Simulation summary

Compound & Symmetry & System & Method & Remark & Result \\
\hline
Ni2Si & Pnma & P bound to the Si vacancy, Si vacancy creation plus P insertion beside 9 Ni, chemical potentials set by P2 gas and pure silicon & PBEsol on rescaled r²SCAN geometries & not checked against measurements & E_sol (no ZPE) -0.72 eV; solution energy E_sol with r²SCAN ZPE -0.69 eV \\
titanium segregated at the Ir(111)∥N-terminated wz-AlN(000-1) coincidence interface & - & one impurity atom per 0.77 nm², near-coincidence match of 4:3 surface cells, in-plane rotation 30°, misfit accommodated by straining AlN 1% and 1% & GGA-PBEsol & the same calculation in r2SCAN missed its lab check; an idealized interface, with no sites tried inside the AlN; the fracture surfaces are metastable & free-surface minus interface segregation energy per solute atom (Rice-Wang, negative = embrittling), with the solute on the Ir fracture surface -1.45 eV \\
monoclinic HfO2 & P21/c & (S_O + Vac_O) complex, charge -2, on the O site with 3 Hf at 2.04 to 2.14 Å, atom: O with 4 Hf at 2.02 to 2.37 Å and 1 S at 2.54 Å, 2.5 Å from the defect & r²SCAN ΔSCF & such values missed their lab check & O 1s core-level shift relative to the same site in the perfect crystal -0.78 eV; O 1s core-level binding energy shift relative to the average over O sites in the perfect crystal -0.54 eV; O 1s BE shift due to initial-state effects, relative to the same lattice site in the pristine bulk -0.67 eV; ΔE_B(O 1s) due to final-state effects (vs. the same site in the pristine host) -0.11 eV \\
amorphous Ga-Zn-O with Ga:Zn = 5:1 & - & O atom (bonded to 2 Ga and 2 Zn; to 2 Ga and 1 Zn without the defect; 2.42 Å from the defect) at an O vacancy with one H 2.8 Å away (charge -1; as H on metal; the missing O was bonded to 3 Ga; the metals nearest to the vacant site are Ga at 1.5 Å, Ga at 1.6 Å, Ga at 2.3 Å, Ga at 2.9 Å and Ga at 3.1 Å) & HSE06 on r²SCAN geometries & such values missed their lab check; a learned potential made the glass; metals trap two of the electrons & ¹⁷O quadrupolar coupling constant C_Q 3.30 MHz \\
2H-AlN & - & Pd_Al, charge -2, spin 1/2, about Cs symmetry, nucleus: Al with 4 N at 1.89 Å, 5.04 Å from the atom with the most spin & PBEsol on HSE06 geometries & - & e²qQ/h of ²⁷Al 0.14 MHz; Voronoi spin population of the atom 0.005 electrons \\
HfZrO4 & Pc & (Al_Zr + F_O) complex, polar orthorhombic phase, Hf and Zr in alternate (001) planes, charge +1, spin 1/2, on the O site with 2 Hf and 1 Zr at a mean 2.11 Å, about C1 symmetry, nucleus: O with 1 Al at 1.89 Å, 1 Hf at 2.30 Å and 1 Zr at 2.60 Å, with the most spin & HSE & a lower, rearranged state exists & ¹⁷O HFC principal value A_ii (lowest in magnitude) 58.1 MHz; ¹⁷O principal hyperfine coupling constant (middle by magnitude) 58.6 MHz; largest-magnitude principal value of the ¹⁷O hyperfine tensor -272 MHz; core-polarization contribution to the ¹⁷O isotropic hyperfine coupling constant 94.7 MHz \\
reaction of H3O⁺(aq) with the TiO2 model cluster Ti(OH)F2-OTi(OH)3 that hydrolyzes the Ti–O bond & - & 3 extra explicit H2O, [etchant] = 1 M, hydrolysis pathway & r²SCAN-D4/SMD//B3LYP-D4 & this method missed its lab check; includes the metal's uptake of water; the metal may hold too few waters; forms with a further bridge, which can be much lower, were left out & Gibbs free energy of the reactant complex relative to the separated reactants at 25 °C -33.8 kJ mol⁻¹; Gibbs free energy of activation for Ti–O bond cleavage at 25 °C relative to the separated reactants 14.2 kJ mol⁻¹; Gibbs free energy change from the separated reactants to the product complex at 25 °C 0.9 kJ mol⁻¹ \\
polar orthorhombic (Pca21) ZrO2 with In on 6.25% of the cation sites and compensating vacancies on 1.56% of the O sites & - & (111) film at -2% biaxial strain, one quasi-random Zr30In2O63 cell, uniform polarization reversal with the polar and spacer layers swapping roles & r²SCAN+rVV10 & this method missed its lab check; real films switch at far lower fields & intrinsic coercive field for forward switching, from the steepest slope of the energy path 7.4 MV/cm; intrinsic coercive field from the maximum slope of the switching path, backward 5.4 MV/cm \\